unsupported (111) nanosheet comprising 10 cationic layers of orthorhombic Pca21-ZrO2, polar axis along c, clean surfaces; r2SCAN+rVV10 (remark: this method missed its lab check); percentage change from bulk in the separation of cation layers 7 and 8 (labelled from the positively polarised face) 0.8 %; percentage change from bulk in the separation of cation layers 8 and 9 (labelled from the positively polarised face) 0.6 %; percentage change from bulk in the separation of cation layers 9 and 10 (labelled from the positively polarised face) 0.1 %
unsupported (011) nanosheet comprising 8 cationic layers of orthorhombic Pca21-Hf0.5Zr0.5O2, P ∥ c, alternating Hf/Zr planes, 3 H2O(ads) per face and 1 H⁺ moved (P+ face → P− face) per 37 Å²; r2SCAN+rVV10 (remark: not checked against measurements); percentage change from bulk in the separation of cation layers 7 and 8 (labelled from the positively polarised face) -3.5 %